Simulation summary

dicobalt hexacarbonyl tert-butylacetylene adsorbed on amorphous HfO2 with 6.7 OH per nm², associative (non-dissociative) adsorption at 0.42 nm⁻² by HSE06-D3//r²SCAN+rVV10 (remark: not checked against measurements; one small patch, and a learned potential made the glass) => E_slab+ads − E_slab − E_ads,free -1.40 eV
HfCp(NMe2)3 adsorbed on α-cristobalite SiO2(101) with 4.9 single silanols per nm², coverage 0.61 per nm², intact by rev-vdW-DF2//r²SCAN+rVV10 (remark: the same calculation in r2SCAN+rVV10 missed its lab check) => E_slab+ads − E_slab − E_ads,free -1.00 eV
CoCp2 adsorbed on amorphous Al2O3 with 7.2 OH per nm², associative (non-dissociative) adsorption at 0.90 nm⁻² by ωB97M-V//r²SCAN+rVV10 (remark: not checked against measurements; one small patch, and a learned potential made the glass; the surface is metastable, as it has a lower form) => E_slab+ads − E_slab − E_ads,free -0.93 eV
OH on Si(111) terminated by one Cl atom per surface Si atom, associative (non-dissociative) adsorption at 0.87 nm⁻² by rev-vdW-DF2//r²SCAN+rVV10 (remark: not checked against measurements) => E_slab+ads − E_slab − E_ads,free -2.03 eV